{"compound": "orthorhombic Ge2Si7C", "space_group": "Imm2, #44", "system": "boron atom occupying a carbon lattice site (B_C), 1/5 substitution", "method": "r²SCAN+D3(BJ)-ATM", "computed widest DOS gap near the Fermi level EF [eV]": 0.223, "computed gap between the highest occupied and lowest unoccupied levels [eV]": 0.000}
{"compound": "trigonal Cu3FrS2", "space_group": "P-3m1, #164", "system": "neutral oxygen at an interstitial site (O_i), 36-atom simulation cell", "method": "HSE", "computed widest DOS gap near the Fermi level EF [eV]": 1.516, "computed gap between the highest occupied and lowest unoccupied levels [eV]": 0.000, "net spin magnetization integrated over the cell [Bohr magnetons]": 2, "highest spin moment of any atom [Bohr magnetons]": 0.472}
{"compound": "monoclinic Bi2Sr4O", "space_group": "P21/m, #11", "system": "sulfur atom occupying an oxygen lattice site (S_O), 1/4 substitution", "method": "HSE", "computed widest DOS gap near the Fermi level EF [eV]": 0.374, "computed gap between the highest occupied and lowest unoccupied levels [eV]": 0.374}
{"compound": "CuC3NH4I", "system": "neutral missing hydrogen atom (V_H) (site 4 of 4) in a sheet, 40-atom simulation cell", "method": "HSE", "remark": "doubtful", "computed widest DOS gap near the Fermi level EF [eV]": 1.305}
{"compound": "SiBiTe3", "system": "neutral silicon on the bismuth site (Si_Bi) in a sheet, 30-atom simulation cell", "method": "HISS", "computed widest DOS gap near the Fermi level EF [eV]": 0.884, "highest spin moment of any atom [Bohr magnetons]": 0.188}
{"compound": "trigonal CdZnTe2", "space_group": "P3m1, #156", "system": "indium atom occupying a cadmium lattice site (In_Cd) (site 2 of 3), 11.1% In doping", "method": "r²SCAN", "computed widest DOS gap near the Fermi level EF [eV]": 0.897, "computed gap between the highest occupied and lowest unoccupied levels [eV]": 0.000}
{"compound": "Ba2HgAsSb", "space_group": "P-1", "system": "neutral Ba vacancy (3-fold site), 30-atom cell", "method": "HSE", "computed widest DOS gap near the Fermi level EF [eV]": 0.663, "computed gap between the highest occupied and lowest unoccupied levels [eV]": 0.000}
{"compound": "hexagonal AlB2N3", "space_group": "P63mc, #186", "system": "indium atom occupying an aluminum lattice site (In_Al), 25% In doping", "method": "TASK", "computed widest DOS gap near the Fermi level EF [eV]": 0.345, "computed gap between the highest occupied and lowest unoccupied levels [eV]": 0.196}